Simulation summary

| Crystal | Symmetry | Case | Method | Remark | Formation energy [eV] |
|---|---|---|---|---|---|
| Ca6RhPt | P-31c | neutral Rh vacancy, 32-atom cell, from the pure elements | r²SCAN+SOC | doubtful: it includes the strain energy of another functional's geometry | 1.0 |
| Sn3Si4 | C2/m, monoclinic | neutral silicon vacancy (V_Si) (site 2 of 4), Sn-rich case, periodic cell with 42 atoms | r2SCAN | - | 2.3 |
| MgMnSi | P4/nmm | neutral Si vacancy, 24-atom cell, from the pure elements | SevenNet-0 (machine-learned potential) | - | 2.1 |
| Hf3TiC2N2 | C2/m, monoclinic | neutral hafnium vacancy (V_Hf) (site 4 of 4), 48-atom supercell, referenced to the pure elements | PET-MAD-S 1.6 (machine-learned potential) | - | 1.4 |
| Cd4HgZn3Se8 | Cm, monoclinic | neutral cadmium vacancy (V_Cd) (site 1 of 4), 32-atom supercell, referenced to the pure elements | PBEsol | - | 2.9 |
| BaAuAl6 | P4/mmm, tetragonal | neutral antisite barium on the aluminum sublattice (Ba_Al) (5-fold site), 32-atom supercell, referenced to the pure elements | r2SCAN | - | 1.7 |
| MgZnO2 | C222, orthorhombic | neutral magnesium vacancy (V_Mg) (site 2 of 2), 24-atom supercell, referenced to the pure elements | MACE-MPA-0 (machine-learned potential) | - | 7.3 |
| Au5Ag4In2 | Pbam | neutral Au vacancy (next to 8 Ag and 4 Au), 44-atom cell, from the pure elements | PET-MAD-S 1.6 (machine-learned potential) | - | 0.7 |
| Ba2IrPtGe | P4/nmm | neutral Pt vacancy, 30-atom cell, from the pure elements | TM | doubtful: it includes the strain energy of another functional's geometry | 0.4 |
| PtPdSn4 | P4/mmm | neutral Pd interstitial, 24-atom cell, from the pure elements | MS-B86bl | doubtful: it includes the strain energy of another functional's geometry | 0.5 |
| Co3GaAl3 | R-3m, rhombohedral | neutral antisite aluminum on the gallium sublattice (Al_Ga), 28-atom supercell, referenced to the pure elements | r2SCAN | doubtful | -0.4 |
| CuGeF6 | P-1, triclinic | neutral copper vacancy (V_Cu), 32-atom supercell, referenced to the pure elements | r2SCAN | doubtful | 5.4 |